Calculated properties

1. adlayer of iPr-amd on Al-terminated NiAl(100), 1.49 nm² cell, iPr-amd: N,N'-diisopropylacetamidinate: r2SCAN+rVV10//rev-vdW-DF2 (remark: not checked against measurements; a forced packing, past saturation) mean formation energy per adsorbate (2.7 per nm², against CH4(g), NH3(g) and H2(g)) 6.78 eV
2. an adlayer of EtCp on Rh(100), 1.16 nm² cell: rev-vdW-DF2 (remark: not checked against measurements) mean formation energy per adsorbate (0.9 per nm², against CH4(g) and H2(g)) 4.18 eV, mean formation energy per adsorbate (1.7 per nm², against CH4(g) and H2(g)) 4.22 eV, mean formation energy per adsorbate (2.6 per nm², against CH4(g) and H2(g)) 4.43 eV, mean formation energy per adsorbate (3.4 per nm², against CH4(g) and H2(g)) 4.83 eV
3. an adlayer of CH3O on Al/Cu-terminated θ-CuAl2(101), 1.41 nm² cell: optB88-vdW//rev-vdW-DF2 (remark: not checked against measurements; the surface itself rearranges) mean formation energy per adsorbate (4.3 per nm², against CH4(g), H2O(g) and H2(g)) -0.41 eV, mean formation energy per adsorbate (5.7 per nm², against CH4(g), H2O(g) and H2(g)) -0.33 eV, mean formation energy per adsorbate (8.5 per nm², against CH4(g), H2O(g) and H2(g)) -0.21 eV
4. Al-terminated Ni₂Al₃(101̄1) with an adlayer of CH, simulation cell of 1.21 nm² in the surface plane: RPBE//rev-vdW-DF2 (remark: not checked against measurements; lies above a mixture of thinner and denser layers in rev-vdW-DF2) mean formation energy per adsorbate (9.1 per nm², against CH4(g) and H2(g)) 1.51 eV
5. adlayer of IrCp on Ir(100), simulation cell of 1.19 nm² in the surface plane: rev-vdW-DF2 (remark: not checked against measurements) mean formation energy per adsorbate (0.8 per nm², against Ir(s), CH4(g) and H2(g)) 3.89 eV, mean formation energy per adsorbate (1.7 per nm², against Ir(s), CH4(g) and H2(g)) 3.96 eV, mean formation energy per adsorbate (2.5 per nm², against Ir(s), CH4(g) and H2(g)) 4.12 eV, mean formation energy per adsorbate (3.4 per nm², against Ir(s), CH4(g) and H2(g)) 4.18 eV, mean formation energy per adsorbate (4.2 per nm², against Ir(s), CH4(g) and H2(g)) 4.81 eV
6. an adlayer of CH on Al-terminated D023-ZrAl3(110), 1.47 nm² cell: r2SCAN+rVV10//rev-vdW-DF2 (remark: not checked against measurements; the surface itself rearranges) mean formation energy per adsorbate (10.2 per nm², against CH4(g) and H2(g)) 1.64 eV
7. (110) facet of CoSi₂, Co/Si-terminated, with adsorbed CH₃O, simulation cell of 1.21 nm² in the surface plane: optB88-vdW//rev-vdW-DF2 (remark: not checked against measurements; the surface itself rearranges) mean formation energy per adsorbate (10.7 per nm², against CH4(g), H2O(g) and H2(g)) 0.54 eV
8. adlayer of MeCp on Si-terminated HfSi(210) (axes b < c < a), simulation cell of 2.14 nm² in the surface plane: optB88-vdW//rev-vdW-DF2 (remark: not checked against measurements; the surface itself rearranges) mean formation energy per adsorbate (3.7 per nm², against CH4(g) and H2(g)) 5.43 eV